DFT results

Measurements on FeB (Pnma) find a work function of 3.6 eV. We ran r2SCAN meta-GGA on a (001)-oriented beta-FeB surface (space group Pnma) (thickness t = 5.9 Å) (remark: doubtful) and found that its work function is 4.7 eV.
We ran DFT (PBE) on a (111)-oriented Al₃Ag surface (space group Pm3̄m) (thickness t = 4.7 Å) and found that its work function is 4.3 eV.
When a (001)-oriented MnFe₂Co₂ surface (space group Immm) (thickness t = 12.3 Å) is calculated with r2SCAN+rVV10 (remark: doubtful), the work function is 4.6 eV.
When the (010) surface of HfTiN2 (space group Pmmn) (6.6 Å film) is calculated with DFT (PBEsol), the work function is 2.5 eV.